## MgTi2N3 (Immm)
r²SCAN results
total magnetic moment per atom: 0.00 μB/atom